1. α-quartz germanium dioxide, (Y_Ge + P_Ge) complex, charge +1, spin 1/2, about C1 symmetry, nucleus: Ge with 4 O at 1.71 to 1.77 Å, 4.04 Å from the atom with the most spin: DD-PBE0 on HSE06 geometries (remark: a lower, rearranged state exists) quadrupole coupling eQVzz/h of ⁷³Ge 31.2 MHz, net spin on the atom (in its Voronoi cell) 0.000 electrons